Ti2AlC (P63/mmc), Mg migration by the vacancy mechanism, on Al's site, paired with a vacancy of Al / optB86b-vdW on r2SCAN geometries (remark: not checked against measurements) / vacancy–solute binding energy, positive for attraction 0.02 eV
Al2O3 (amorphous, 7.2 surface F per nm²), surface Al atom (bonded to F and 4 O, and to C of the adsorbate; 1.7 Å below the adsorbate-free surface's top heavy atom) beside intact adsorbed Pt(MeCp)Me3, surface concentration Γ = 0.90 nm⁻² / HSE06 ΔSCF on r2SCAN+rVV10 geometries (remark: its lab check passed, but had no case like this; one small patch, and a learned potential made the glass; the surface is metastable, as it has a lower form; its calibration, in a metal, may not carry over) / Al 2p3/2 core-level binding energy (CLBE, from the surface's pre-adsorption vacuum level, aligned to one measured peak) 81.40 eV
diffusion of the interstitial O along the (111) twin boundary in MnP-type NiSi / RPBE (remark: not checked against measurements; some host atoms leave their sites in the lowest form) / E_seg relative to the same defect in bulk NiSi (negative = bound) -1.76 eV
Ru2Al3 (I4/mmm), substitutional Os on the Al site, lowest of the nonequivalent sites, elemental-reference or zero-vacancy-energy bounds for the rich limits, equilibrium with other compounds disregarded / PBEsol on r2SCAN geometries (remark: not checked against measurements) / solution energy of Os under Ru-rich conditions, relative to bulk Os 1.46 eV / solution energy of Os under Al-rich conditions, relative to bulk Os 2.58 eV